Ti in place of one Si atom 2.7 Å below the Si-terminated IrSi(011) surface, axes b < a < c by RPBE on rescaled rev-vdW-DF2 geometries (remark: the same calculation in rev-vdW-DF2 missed its lab check on pure metals) -> formation energy of substitutional Ti on the Si site (referenced to the elemental solids) -0.14 eV
hydrogen-terminated silicon (100)-(2×1) with one hydrogen atom at each end of every dimer, band of the antisymmetric Hf-Cl stretch of Cl bonded to Hf (2 modes per cell) at the reacting site after the step Si-H* + HfCl4 → Si-HfCl3* + HCl, lateral cell size 1.2 nm² by PBEsol (remark: not checked against measurements; the product may have lower forms) -> infrared band strength per cell for out-of-plane polarisation 0.8 km/mol
cubic NiAl (nickel monoaluminide) [Pm-3m, No. 221], strained along the (100) plane normal, no lateral cell relaxation by r2SCAN (remark: run without spin, though a magnetic state lies lower at the highest stress) -> minimum phonon frequency over q-points commensurate with a small supercell at a tensile strain of 18% (excluding acoustic modes at Γ, imaginary given as negative) 0.89 THz
Ru (0001), bare, reaction Ru(EtCp)(NC4H4) → C11H12NRu* + H* (by C-H scission; Ru(EtCp)(NC4H4) = (ethylcyclopentadienyl)(pyrrolyl)ruthenium) at a full inhibitor layer of aniline (bound by aniline → C6H6N* + ½ H2; 1.9 per nm²), lateral cell area: 1.57 nm² by r2SCAN+rVV10 (remark: not checked against measurements; a spectator ligand has slipped on or left its metal; the inhibitors move aside, over an unknown barrier) -> apparent barrier (transition state vs. separated reactants) -1.05 eV, activation barrier from the adsorbed state 0.73 eV, increase in TS energy caused by the inhibitor, relative to the uninhibited surface, each at its best site 2.40 eV
an O vacancy with added Cl near the interface of orthorhombic Hf0.5Zr0.5O2(100) on amorphous SiO2, 0.3 Å into the orthorhombic Hf0.5Zr0.5O2 from interface 1 by HSE06 (remark: one site in one model; a metastable level; includes a wider rearrangement of the stack; this method missed its lab check) -> defect charge transition energy (+3/+2) above the valence band edge of orthorhombic Hf<sub>0.5</sub>Zr<sub>0.5</sub>O<sub>2</sub> 1.03 eV, defect charge transition energy (+2/+1) above the valence band edge of orthorhombic Hf<sub>0.5</sub>Zr<sub>0.5</sub>O<sub>2</sub> 0.73 eV, defect charge transition energy (+1/0) above the valence band edge of orthorhombic Hf<sub>0.5</sub>Zr<sub>0.5</sub>O<sub>2</sub> 5.22 eV, defect charge transition energy (0/-1) above the valence band edge of orthorhombic Hf<sub>0.5</sub>Zr<sub>0.5</sub>O<sub>2</sub> 3.87 eV
gaseous ZnEt(OEt)⁺, doublet, cation of: ethoxo(ethyl)zinc by ωB97X-D3(BJ) -> Zn–C distance (center to ligand) 1.932 Å, Zn-O internuclear distance 1.960 Å, angle C-Zn-O 179 deg
gaseous Rh(C4H6), name: (butadiene)rhodium by B2GP-PLYP-D3(BJ)//ωB97X-D3(BJ) (remark: not checked against measurements) -> first vertical ionization energy 6.36 eV, adiabatic ionization potential 6.02 eV
SiHF<sub>2</sub>* → SiHF* + F* on the Ni/Si-terminated NiSi(010) surface (lattice parameters b < a < c) by harmonic transition-state theory on optB88-vdW//rev-vdW-DF2 (remark: the same calculation in rev-vdW-DF2 missed its lab check on barriers) -> log10 of the forward rate coefficient in s⁻¹ at 200 °C 10.0, log10 of the forward rate coefficient in s⁻¹ at 300 °C 10.5, log10 of the forward rate coefficient in s⁻¹ at 400 °C 10.7, log10 of the site-normalized backward rate constant in s⁻¹ at unit coverages, 300 °C 6.4
Al adatom on a freestanding InSe monolayer by dielectric-dependent range-separated hybrid r2SCAN (remark: a shallow level, mostly set by the cell's size; depends on the cell's size; the same atoms are lower as another defect; such values missed their lab check) -> (+/0) thermodynamic transition level above the valence band edge 2.45 eV, (+/0) thermodynamic transition level below the conduction band edge 0.73 eV, absolute (+1/0) transition level (vacuum level = 0) -4.50 eV
rhombohedral ZnInGaO<sub>4</sub> (indium gallium zinc oxide) [R3m, No. 160], Ce<sub>In</sub> center by r2SCAN -> Ce–O nearest-neighbour bond length for charge +1 2.27 Å, off-centre displacement of the Ce atom at charge +1 0.08 Å
bare α-Al<sub>2</sub>O<sub>3</sub> (0001) substrate, Si atom (bonded to 2 H and 2 N, and to O of the surface) of intact adsorbed SiH2(NHtBu)2, at a coverage of 0.73/nm² by r2SCAN ΔSCF on r2SCAN+rVV10 geometries (remark: not checked against measurements; partly dissociated, with a bond stretched by over 18%; a bond of the surface opens) -> core-level Si 2p3/2 binding-energy shift (relative to Si bonded to 2 H and 2 N in gaseous SiH2(NHtBu)2) 0.36 eV, initial-state part of the Si 2p3/2 shift (relative to Si bonded to 2 H and 2 N in gaseous SiH2(NHtBu)2) 1.42 eV, final-state (screening) part of the Si 2p3/2 shift (relative to Si bonded to 2 H and 2 N in gaseous SiH2(NHtBu)2) -1.06 eV
α-cristobalite SiO2(101) with 4.9 single silanols per nm², reaction O-Sn(NMe2)3* + OH → O-Sn(NMe2)2(NMeCH2)* + H2O (hydrogen abstraction by a radical; following O-H* + Sn(NMe2)4 → O-Sn(NMe2)3* + HNMe2; the grafted Sn is bonded to one O of the surface), 1.63 nm² cell by r2SCAN+rVV10 (remark: not checked against measurements; the surface has already gained unpaired spins) -> energy of adsorption before reaction, with negative values for bound states -2.25 eV